First-principles data

We ran DFT (LDA) on BaTiO3 in its perovskite form ((001) film coherently strained to LaNiO3, space group P4mm, pseudocubic axes with a ≤ b) (remark: not checked against measurements) and found that its polar displacement parallel to a averaged over titanium sites is 0.000 Å, its mean Ti polar displacement along the b axis is 0.000 Å and its average polar shift of Ti in the c direction is 0.318 Å.
We ran DFT (LDA) on rutile TiO2 with 1 Ti replaced by Er and 1 by Ta in a supercell of 16 formula units (lowest in energy of the arrangements tried, relaxed to σij = 0, Cm space group, indexed on the ideal rutile cell with a ≤ b) (remark: not checked against measurements; the rutile cell can't hold a distortion that may lower it; functionals disagree on how polar it is; undoped rutile TiO2 comes out much too soft; includes local shifts around the defects) and found that its polar displacement parallel to a averaged over titanium sites is 0.003 Å, its mean Ti polar displacement along the b axis is 0.003 Å and its average polar shift of Ti in the c direction is 0.011 Å.
When perovskite BaTiO3 with 1 Ce for Ti in 8 formula units (stress-free, space group R3m, pseudocubic axes a ≤ b ≤ c) is calculated with DFT-PBEsol (remark: not checked against measurements; includes local shifts around the defects), the polar displacement parallel to a averaged over titanium sites is 0.133 Å, the mean Ti polar displacement along the b axis is 0.133 Å and the average polar shift of Ti in the c direction is 0.133 Å.
When perovskite-phase PbTiO3 with Zr occupying 2 of the Ti sites in 8 formula units (1 SQS cell, unstressed, sp. gr. P4mm, apc ≤ bpc ≤ cpc) is calculated with DFT (LDA) (remark: not checked against measurements; functionals give different forms of the perovskite cell; includes local shifts around the defects), the polar displacement parallel to a averaged over titanium sites is 0.000 Å, the mean Ti polar displacement along the b axis is 0.000 Å and the average polar shift of Ti in the c direction is 0.340 Å.
We ran r²SCAN+rVV10 on perovskite CaTiO3 with 1 Ce for Ti in 8 formula units (stress-free, space group P1, pseudocubic axes a ≤ b ≤ c) (remark: not checked against measurements; includes local shifts around the defects) and found that its polar displacement parallel to a averaged over titanium sites is 0.013 Å, its mean Ti polar displacement along the b axis is 0.077 Å and its average polar shift of Ti in the c direction is 0.010 Å.
We ran DFT-PBEsol on perovskite SrTiO3 with 2 Na for Sr and 2 Nb for Ti in 8 formula units (one quasi-random cell, stress-free, space group P1, pseudocubic axes a ≤ b ≤ c) (remark: not checked against measurements; functionals give different space groups; omits the quantum motion that keeps real SrTiO3 non-polar; includes local shifts around the defects) and found that its polar displacement parallel to a averaged over titanium sites is 0.052 Å, its mean Ti polar displacement along the b axis is 0.099 Å and its average polar shift of Ti in the c direction is 0.070 Å.